Simulation summary

Crystal	Symmetry	Case	Theory	Energy relative to the unstrained cell [meV/atom]	Mean in-plane stress, positive in tension [GPa]
SnGe5N8	#6	ε_biax = +2.4% in the (001) plane	PET-OMat-S (machine-learned potential)	12.17	5.913